Task: estimate the BLYP result for Sc_Zr in YZr₂Zn₉ [C2/m] (1 in 6) (remark: doubtful: it includes the strain energy of another functional's geometry).
Answer: substitution energy -0.18 eV

Q: What does DFT-PBEsol give for Cd_Cu in CuBC₄N₄ (copper(I) tetracyanoborate) [P4̄3m] (1 in 4)?
A: The substitution energy is 2.29 eV.